DFT results

| Compound | Symmetry | System | Functional | Remark | Result |
|---|---|---|---|---|---|
| niobium at the Σ5 (210)[001] symmetric tilt grain boundary in fcc rhodium | - | lowest-energy site, one solute atom per 0.81 nm² | DFT (r2SCAN) | - | shortest Nb-Rh distance from the solute 2.61 Å; Bader charge of the Nb solute 1.51 e; Voronoi volume of the Nb solute 15.3 Å³ |
| monoclinic HfO2 | - | substitutional Sn on the Hf site complexed with interstitial Li, charge 0, spin 1/2, about C1 symmetry, nucleus: O with 1 Li at 2.07 Å, 3 Hf at 2.17 to 2.20 Å and 1 Sn at 2.45 Å, 2.45 Å from the atom with the most spin | PBEsol on HSE06 geometries | this charge is never the stable one | isotropic ¹⁷O hyperfine coupling a -76.0 MHz; axial ¹⁷O hyperfine coupling b (A∥ = a + 2b) -10.5 MHz; quadrupole coupling eQVzz/h of ¹⁷O 0.66 MHz; net spin on the atom (in its Voronoi cell) 0.084 electrons |
| α-quartz SiO2(0001) with 9.7 geminal silanols per nm², after adding 5.6 HCl per nm² | - | one impact of a neutral 25 eV Ar atom, incident along the normal, on a line that passes 1.41 Å from Cl 2.6 Å above the top and 1.92 Å from H 2.7 Å above the top, slab at 0 K, depths below the host's highest atom, negative above it | r2SCAN molecular dynamics | the total energy wasn't well conserved; one trajectory, not a mean | kinetic energy of the slab (at 508.1 fs) 3.50 eV |
| wurtzite AlN | P63mc | Sc on Al's site next to interstitial N, charge -3, Cs symmetry, local vibrational mode: the highest of 3, mostly of atoms other than the defect's N | DFT (r2SCAN) | - | share of the mode's kinetic energy (on an N 2.28 Å from the defect's N) 0.75; share of the mode's kinetic energy (on a nearby Al) 0.13; share of the mode's kinetic energy (on the defect's N) 0.10 |